DFT (PBEsol) run on PtCuAl6 (P4/mmm, no. 123), Ga at the Al position (GaAl) (site 1 of 3), 1 in 24 finished: ΔE_sub = 0.0 eV
r2SCAN meta-GGA run on Ga6N2PAs3 (P1, no. 1), C at the N position (CN) (site 2 of 2), 1 in 4 finished: ΔE_sub = 1.5 eV